In4AlGaP3As3 (space group Cm) | HSE03 (remark: doubtful: it includes the strain energy of another functional's geometry) | ΔE$_{mix}$ vs. P1 In$_{4}$Ga$_{2}$P$_{3}$As$_{3}$ and P1 In$_{4}$Al$_{2}$P$_{3}$As$_{3}$: -2.090 meV per atom